First-principles data

a t-Hf0.5Zr0.5O2 (101) slab in vacuum (P42/nmc, 6 cation layers) (indexed on a 3.6 × 3.6 × 5.2 Å cell, Hf and Zr in alternate planes, 1×2 cell, bare, doped with 2 La for Hf and 1 O vacancy per 90 Å² cell, dopants in the outermost cation layer at the face with the lower vacuum level before doping) was studied in PBEsol on r2SCAN+rVV10 geometries (remark: the same calculation in r2SCAN+rVV10 missed its lab check; the doped film is only metastable with the dopants in the middle), where its energy of segregation from the slab's innermost layers (negative when energetically favourable) equals -1.519 eV per La.